Computed values

gas-phase dissociative electron attachment e⁻ + SiF3(hmds) → SiF3⁻ + hmds, hmds: bis(trimethylsilyl)amido by ωB97M-V//ωB97X-D3(BJ) (remark: not checked against measurements) => 0 K thermochemical threshold energy 2.91 eV
amorphous indium gallium oxide with an atomic In:Ga ratio of 1:1, H atom (of a hydroxyl; nearest O at 0.997 and 1.74 Å; its O has Ga at 1.87 Å (which has 4 O), Ga at 1.94 Å (5 O)) at an O vacancy holding two H (charge +2; as one H on metal and a hydroxyl; the missing O was bonded to 3 Ga; nearest metals Ga at 1.9 Å, Ga at 2.0 Å, Ga at 2.4 Å, In at 3.3 Å and Ga at 3.3 Å) by LAK on r2SCAN geometries (remark: such values missed their lab check, which had only other elements; a learned potential made the glass) => ²H quadrupolar coupling constant (C_Q) 0.197 MHz, electric field gradient asymmetry parameter 0.09
surface-hydroxylated m-HfO2(-111) (2.3 OH_t and 2.3 OH_br per nm²), Al atom (in AlClHO; bonded to O and Cl, and to 2 O of the surface) of the adsorbed product of the step O-AlMeCl* + H2O → O-AlCl(OH)* + CH4 (earlier: AlMe2Cl monomer binds at O-H and loses Me as CH4), adsorbate coverage of 0.76 per nm² by HSE06 ΔSCF on r2SCAN+rVV10 geometries (remark: not checked against measurements; the product may have lower forms) => Al 2p3/2 core-level shift with respect to Al bound to 2 C and Cl in gaseous dimethylaluminum chloride -0.86 eV
HfSiO4 (I41/amd), B on Si's site next to Ti on Hf's site, charge -1, atom: B with 4 O at 1.48 to 1.52 Å, part of the defect by r2SCAN => net Bader charge on B in the ground state 2.38 e
dissociation of adsorbed CH3N(CH3)CH2CH2N into CH3N(CH2)CH2CH2N* and H* on Al-terminated Ni2Al3(10-11) by RPBE//rev-vdW-DF2 (remark: not checked against measurements) => reaction energy E_rxn, non-interacting separate adsorbates -0.48 eV
breaking of the W-O bond in a cluster model of WO3, WO2(OH)-OWO2OH, on reaction with H3PO4 in the aqueous phase, 3 added explicit waters, c(etchant) = 1 mol/L, via initial addition of the new group to the metal by ωB97M-V/C-PCM//B3LYP-D4 (remark: this method missed its lab check; includes the metal's uptake of water; the metal may hold too few waters; forms with a further bridge, which can be much lower, were left out) => G_rel of the intermediate after coordination of a new non-water ligand to the metal and before bond cleavage (25 °C, reference: separated reactants) -90.6 kJ/mol, free energy of the second transition state (W–O bond breaking) relative to the isolated reactants at 25 °C -18.5 kJ/mol, ΔG of the product complex vs. separated reactants (25 °C) -45.9 kJ/mol
hafnium (P63/mmc), cleavage along the (10-10) plane, interlayer spacing 1.84 Å at the cleavage plane by r2SCAN (remark: r2SCAN probably overstates the clean faces' magnetism) => traction at a rigid opening displacement of 0.15 Å 9.58 GPa, traction at a rigid opening displacement of 0.3 Å 16.3 GPa, traction at a rigid opening displacement of 0.45 Å 19.7 GPa, traction at a rigid opening displacement of 0.6 Å 21.1 GPa, traction at a rigid opening displacement of 0.72 Å 21.3 GPa, traction at a rigid opening displacement of 0.8 Å 21.2 GPa
a-In–Ga–Zn–O with cation ratio In:Ga:Zn = 5:1:6, metal with a share of the trapped electrons at an O vacancy (charge 0) by r2SCAN (remark: such values missed their lab check, which had only other elements; a learned potential made the glass; some sites may ionize in a larger cell; some sites include a lasting rearrangement of the glass) => 3-site mean of the magnitude of C_Q = eQV_zz/h for In-115 bound to 5 O 203 MHz
reaction Sc(cyclo[C(CH2)CHCHCHCH])(MeCp)2* → Sc(MeCp)2* + cyclo[C(CH2)CHCHCHCH]* on Sc/Si-terminated ScSi(010) (axes c < a < b) by RPBE//rev-vdW-DF2 (remark: an adsorbate's ring lies on the surface, and has nearly left its metal) => activation barrier relative to the adsorbed reactant 0.52 eV
aluminum arsenide, C_As-Te_As complex, charge 0, Cs symmetry, local vibrational mode: the 13th highest of 13 found about its light atoms, mostly of atoms other than the defect's C, in a phonon gap by r2SCAN (remark: its lab check passed, but had no case like this; further local modes may be missing) => harmonic frequency ω 238 1/cm, harmonic wavenumber ν̃ with the defect's carbon-12 atom replaced by carbon-13 237 1/cm
Ge(100)-(2×1) with each dimer carrying SH on one atom and H on the other, SH always on the same side of the row, reaction S-H* + TiCl4 → S-TiCl3* + HCl (first ligand exchange), A = 1.28 nm² per surface cell by transition-state theory on HSE06-D3(BJ)//r2SCAN+rVV10 with a ωB97M-V cluster correction (remark: r2SCAN+rVV10 missed its lab check on barriers) => log10(rate/s⁻¹) per free site from the gas at 1 Torr, 100 °C -4.6, log10(rate/s⁻¹) per free site from the gas at 1 Torr, 200 °C -3.5, log10(rate/s⁻¹) per free site from the gas at 1 Torr, 300 °C -2.8, log10(rate/s⁻¹) per free site from the gas at 1 Torr, 400 °C -2.2, common logarithm of the rate constant in s⁻¹ for the adsorbed reactant to cross the barrier at 100 °C 0.6, common logarithm of the rate constant in s⁻¹ for the adsorbed reactant to cross the barrier at 200 °C 3.2
La on Si's site near the interface of SiO2 on the polar faces of 4H-SiC, 0.9 Å into the 4H-SiC from interface 2, the C face, (000-1), of 4H-SiC against SiO2, at a site bonded to 4 C, Fermi level at the VBM of 4H-SiC, against double hcp La and Si by HSE06 (remark: one site in one model; includes a wider rearrangement of the stack; not converged with the cell's size; a hybrid's energy for a metal is a doubtful reference; not checked against measurements) => formation energy, charge state -2 10.20 eV
amorphous gallium zinc oxide with an atomic Ga:Zn ratio of 1:1, Zn atom (bonded to 4 O; 2.87 Å from the defect) at an O vacancy holding one H (charge -1; as H on metal; the missing O was bonded to 2 Ga and 1 Zn; nearest metals Ga at 1.9 Å, Zn at 2.1 Å, Ga at 2.6 Å, Zn at 3.0 Å and Zn at 3.1 Å) by HSE06 on r2SCAN geometries (remark: such values missed their lab check; a learned potential made the glass; metals trap two of the electrons) => nuclear quadrupole coupling constant C_Q of ⁶⁷Zn -18.5 MHz
single Cu adatom at a close-packed step of Ni(100) by transition-state theory on RPBE (remark: the same calculation in r2SCAN+rVV10 missed its lab check on barriers) => intralayer hop rate per path on the terrace, 25 °C 22000 s⁻¹, intralayer hop rate per path on the terrace, 100 °C 960000 s⁻¹, intralayer hop rate per path on the terrace, 250 °C 7e+07 s⁻¹, intralayer hop rate per path on the terrace, 400 °C 7.6e+08 s⁻¹
a shorted capacitor of polar (Pca21) Hf0.5Zr0.5O2 (001) between Ti-ended TiN(111) electrodes, 8 cation planes thick, ordered alloy, rock-salt TiN strained to fit the film, abrupt single-domain model, polarization counted from cubic fluorite, with 1 O added for each outermost cation at its top interface, at the bottom electrode by TASK on r2SCAN+rVV10 geometries (remark: the same calculation in r2SCAN+rVV10 missed its lab check; a band edge is near the Fermi level in r2SCAN+rVV10, so carriers may spill into the film; electrons in the film probably pin an interface's barrier; includes any change in the interface's bonding) => ferroelectric modulation of the electron barrier height (polarisation away from minus towards the electrode) 0.56 eV
interstitial C near the interface of Al2O3 on 4H-SiC(0001), 1.1 Å into the amorphous Al2O3 from interface 1, the Si face, (0001), of 4H-SiC against Al2O3, bonded to 1 Al + 2 O at charge +2, bonded to 3 Al + 1 O at charge -2 by HISS (remark: one site in one model; a metastable level in HSE06; includes a wider rearrangement of the stack; its depth differs with its charge; the same calculation in HSE06 missed its lab check) => ε(0/-1) − E_VBM, 4H-SiC 2.90 eV
amorphous Si3N4 surface terminated with 4.3 NH2 and 4.3 NH groups per nm², band of the symmetric N-H stretch of weakly hydrogen-bonded NH2 bonded to Si (one mode per cell) at the reacting site before the step N-H* + HfCl4 → N-HfCl3* + HCl, in-plane cell area of 1.2 nm² by PBEsol (remark: not checked against measurements; one small patch, and a learned potential made the glass; rough, from few k-points) => absolute IR intensity A per cell (E ∥ surface, both directions summed) 91 km/mol
tantalum carbide (Fm-3m), free-standing [111] nanowire (d = 0.61 nm), Ta10C10 per period, 20 atoms in total by r2SCAN (remark: not checked against measurements; magnetic here, unlike the bulk, perhaps spuriously) => energy ΔE above the bulk crystalline phase (T = 0 K) 1.669 eV atom⁻¹, surface excess energy based on nominal area at 0 K 3.63 J m⁻²
Co(Me-amd)2 adsorbed on Co/Si-terminated CoSi(100) precovered with 3.8 I per nm², 1.56 nm² cell, Me-amd: N,N'-dimethylacetamidinate by rev-vdW-DF2 (remark: this method missed its lab check on clean surfaces; the search may have missed a lower arrangement of the layer) => Ead (negative = bound) -4.78 eV, shift in adsorption energy vs. the clean surface (positive if weaker) 0.07 eV
silver (111) surface, bare before adsorption, with 4.6 × 10¹⁴ F atoms/cm² adsorbed, removal of one surface atom as Ag(g), surface area of 0.86 nm² per cell by rev-vdW-DF2//r2SCAN+rVV10 (remark: not checked against measurements; an upper bound) => removal energy at the easiest site found, with any ligands taken from the surface 3.13 eV
gaseous BMe2(hfac)⁺, doublet, cation of: (hexafluoroacetylacetonato)dimethylborane by ωB97X-D3(BJ) => shortest B–C bond length (central atom to ligand) 1.658 Å, center-to-ligand d_max(B–C) 1.716 Å, distance between the central B atom and a coordinating O atom 1.460 Å, angle subtended at B by two C atoms 98 °, min ∠C-B-O 110 °, maximum C-B-O angle 113 °
α-cristobalite SiO2(101) surface with 2.4 OSi(CH3)3 and 2.4 OH groups per nm², C atom (in a molecule with no bond to the surface; bonded to H, 2 C and Hf; one of 8 alike) of intact adsorbed Hf(MeCp)2Me(OMe), adsorbate coverage of 0.61 per nm² by r2SCAN ΔSCF on r2SCAN+rVV10 geometries (remark: not checked against measurements; one of several forms of this termination) => core-level C 1s binding-energy shift (relative to C bonded to H, 2 C and Hf in gaseous Hf(MeCp)2Me(OMe), a mean over 8 such atoms) -0.81 eV, initial-state part of the C 1s shift (relative to C bonded to H, 2 C and Hf in gaseous Hf(MeCp)2Me(OMe), a mean over 8 such atoms) -0.25 eV, final-state (screening) part of the C 1s shift (relative to C bonded to H, 2 C and Hf in gaseous Hf(MeCp)2Me(OMe), a mean over 8 such atoms) -0.56 eV
amorphous In-Ga oxide (In:Ga = 1:2), Ga atom (bonded to 5 O; 3.72 Å from the defect) at an O vacancy holding one H (charge -1; as H on metal; the missing O was bonded to 2 In and 2 Ga; nearest metals In at 1.8 Å, Ga at 2.0 Å, In at 2.1 Å, Ga at 2.5 Å and Ga at 3.7 Å) by LAK on r2SCAN geometries (remark: such values missed their lab check; a learned potential made the glass; metals trap two of the electrons, and in HSE06 such forms are almost never as stable as charge +1) => ⁷¹Ga quadrupole coupling C_Q (eQV_zz/h) -15.9 MHz
dissociation of adsorbed Al(C2H5)F2 into Al(C2H5)F* and F* on Al-terminated NiAl(100) by RPBE//rev-vdW-DF2 => activation barrier relative to the adsorbed reactant 0.32 eV, transition-state energy referenced to the vapour-phase reactant -1.51 eV
the aqueous cleavage of the Ge-Ge bond of GeH2(GeH3)-GeH3 (a cluster model of germanium) by water, 2 further explicit waters, in pure water, direct path with no adduct by ωB97M-V/SMD//B3LYP-D4 (remark: this method missed its lab check; in ωB97M-V/SMD it lies below a neighboring minimum, so is no barrier from that side) => ΔG(TS2, 2 H transfers) vs. separated reactants at 25 °C 166.8 kJ/mol
corundum (aluminum oxide), Cr_Al, q = -1, spin state 2S = 4 by r2SCAN + T-matrix (remark: not checked against measurements; the defect's scattering is probably a little low; a charged defect's resonance can depend on the cell's size; leaves out scattering by the defect's spin or reorientation) => f_res,min from the phonon scattering phase shifts, sharp or broad resonance 4.2 THz
amorphous indium zinc oxide with an atomic In:Zn ratio of 1:3, O atom (bonded to 4 Zn; 3.18 Å from the defect) at an O vacancy holding two H (charge +2; as one H on metal and a hydroxyl; the missing O was bonded to 4 Zn; nearest metals Zn at 1.9 Å, Zn at 1.9 Å, Zn at 2.1 Å, Zn at 3.2 Å and Zn at 3.4 Å) by r2SCAN (remark: not checked against measurements; a learned potential made the glass; without the cell's charged background, about 0.2 eV higher per unit of positive charge; with the core hole its sign may differ) => O 1s BE shift (initial state only) vs. mean O BE of the defect-free film 0.44 eV, initial-state O 1s core-level binding energy shift relative to the same atom in the defect-free structure 0.15 eV
Ti(NMe2)4 adsorbed on bare GaAs(110), coverage 0.74 per nm², intact by ωB97M-V//r2SCAN+rVV10 (remark: the same calculation in r2SCAN+rVV10 missed its lab check) => energy of adsorption, negative when adsorption is favorable -1.64 eV
diffusion of the Si vacancy along the coincidence interface of Si-terminated NiSi2(111) with Ta-terminated WC-type TaN(0001), matched at 7:12 surface cells, rotated by 10.9°, TaN strained by -1% and -1% by PBEsol (remark: the same calculation in r2SCAN missed its lab check; an idealized interface) => migration energy barrier in the [-101] direction 1.19 eV, migration energy barrier in the [1-21] direction 1.19 eV, excess migration barrier over bulk for the easiest direction -0.06 eV, migration barrier in the easiest direction minus the bulk's, plus the segregation energy -0.02 eV
pre-reactive complex for the oxidative addition reaction Ru(CH2CHCHCH2)(CO)2 + HBr → RuH(CH2CHCHCH2)Br(CO)2 in the gas phase, singlet spin state by r2SCAN-D4//ωB97X-D3(BJ) (remark: not checked against measurements) => enthalpy at 298 K with respect to the infinitely separated reactants -47.1 kJ/mol
O-vacancy defect near the HfO2(100) (orthorhombic)/Al2O3 (amorphous) interface, interface 2, depth 1.9 Å into a-Al2O3, 3 aluminum neighbors by HSE06 (remark: one site in one model; a metastable level; not converged with the cell's size; a lower structure may be missing; this method missed its lab check; includes rebonding) => vertical +1 → +2 transition level above the valence band maximum of orthorhombic HfO2 0.92 eV, reorganization energy in the final charge state, q = +1 → +2 3.56 eV, configuration coordinate displacement ΔQ for the +2/+1 transition 17.0 amu^½ Å
RuAl(110), terrace coverage 4.0 Cl/nm², etch step *RuCl2 + *Cl → RuCl3(g) (the Ru is an adatom, and takes Cl from the terrace), surface area of 1.00 nm² per cell by rev-vdW-DF2//r2SCAN+rVV10 (remark: not checked against measurements; its electronic state is in doubt; r2SCAN+rVV10's magnetism here may be an artefact) => activation energy 0.92 eV, reverse reaction barrier with an intermediate as the initial state 0.20 eV